r²SCAN run on Nb3Si (niobium silicide) (space group I-4), Cd at an interstitial site finished: ΔV on adding one Cd atom = 24.5 Å3, change in total magnetization of the cell upon insertion of one Cd atom = 0.00 μB
r²SCAN+rVV10 run on CdZn3Te4 (space group P-43m) finished: modulus of rigidity (G) = 21 GPa, E = 55 GPa
r²SCAN run on DyTaN2 (dysprosium tantalum nitride) (space group Pnma), (1 1 0) facet finished: surface formation energy = 1.86 J/m2
r²SCAN run on Mn-Co-Ga compound MnCoGa2 (space group P4/mmm) finished: E_f = -0.18 eV/atom
r²SCAN+rVV10 run on InAl4Sb5 (space group Imm2), (010) surface finished: surface formation energy = 0.68 J/m2
r²SCAN+rVV10 run on BiSb2Te4(0001) surface (space group R-3m) finished: E_vac − EF = 4.38 eV
r²SCAN+rVV10 run on Sr3PdAs2 (strontium palladium arsenide) (space group Pnma) finished: magnetization M = 0.00 Bohr magnetons per atom
r²SCAN run on Al3BC (space group P6_3cm) finished: E_f = -0.20 eV/atom
r²SCAN+rVV10 run on zinc thioaluminate (ZnAl2S4) (space group I-4), (1 2 1) facet finished: surface formation energy = 0.91 J/m2
r²SCAN+rVV10 run on Zr-Ti-Sn compound ZrTi6Sn4 (space group P6_3/mmc) finished: magnetization M = 0.07 Bohr magnetons per atom
r²SCAN run on Y-Cu-Sn compound YCuSn (space group P6_3mc), (0001) facet finished: surface formation energy = 1.50 J/m2
r²SCAN run on LiCu3Si (lithium copper silicide) (space group Cmcm) finished: modulus of rigidity (G) = 51 GPa, E = 135 GPa
r²SCAN+U run on TmMnO3 (space group Pnma), (100) surface finished: anion-site hydrogen adsorption energy ΔE_ads = -0.74 eV
r²SCAN run on RhP3 (space group Im-3), no spin finished: mass density = 5.03 g/cm3, E_coh = 4.57 eV/atom, density of states at the Fermi level = 0.052 per eV per atom [measured: RhP3 (CoAs3 type, Im-3): density = 5.16 g/cm³]
r²SCAN run on Hf6C5 (space group C2/m), no spin finished: mass density = 12.51 g/cm3, E_coh = 7.97 eV/atom, density of states at the Fermi level = 0.206 per eV per atom
r²SCANh run on Mg32SiC15 (space group Im-3m) finished: cell volume per atom = 13.7 Å^3/atom
r²SCAN run on Co7Si16As(1 1 0) surface (space group Fm-3m), non-spin-polarized finished: surface formation energy = 1.58 J/m2
r²SCAN run on HfCoGe2 (hafnium cobalt germanide) (space group P4/nmm) finished: modulus of rigidity (G) = 76 GPa, E = 191 GPa
r²SCAN+rVV10 run on CsNa2F3 (cesium sodium fluoride) (space group Immm) finished: theoretical band gap = 6.52 eV
r²SCAN run on Ti5Si2Sb (space group I4/mcm) finished: magnetization M = 0.00 Bohr magnetons per atom
r²SCAN run on Ca3Ga3Ge2TaO14(10-10) surface (space group P321) finished: VBM depth below vacuum = 6.89 eV
HSE run on Ra3Tm2O6 (radium thulium oxide) (space group I4/mmm) (remark: 4f levels left out) finished: theoretical band gap = 3.71 eV
HSE06 with spin-orbit coupling run on BiGeTe3 (space group P-31m) finished: difference between the direct and fundamental band gaps (HSE06+SOC) = 0.00 eV, decrease in the HSE06 bandgap on including SOC = 0.67 eV
r²SCAN+rVV10 run on RuMo2Te4 (ruthenium molybdenum telluride) (space group P1) finished: mass density = 7.53 g/cm3, signed distance to the hull of all other phases (positive above) = 34 meV atom⁻¹, E_coh = 4.39 eV/atom
HSE06+D3 run on AgZn2InTe4 (silver zinc indium telluride) (space group I-42m) finished: theoretical band gap = 1.66 eV
r²SCAN run on Ca-Ni-Al compound CaNiAl9 (space group P6_3/mmc), (11-21) facet, non-spin-polarized finished: E_vac − EF = 4.04 eV
r²SCAN+rVV10 run on SnSb4Se8(1 0 0) surface (space group F-43m) finished: VBM depth below vacuum = 5.16 eV
r²SCAN+rVV10 run on Pd3Te8 (palladium telluride) (space group R-3), (11-20) facet finished: surface formation energy = 0.54 J/m2
r²SCAN+rVV10 run on KCuZrS3 (space group Cmcm) finished: B0 = 47 GPa
r²SCAN run on Ni3Sn (space group P63/mmc), (0001) surface, no spin finished: surface formation energy = 1.55 J/m2
r²SCAN run on columbite calcium metaniobate(0 1 0) surface finished: surface formation energy = 0.92 J/m2
r²SCANh run on Mg3CdTe4 (magnesium cadmium telluride) (space group P-43m) finished: magnetization M = 0.00 Bohr magnetons per atom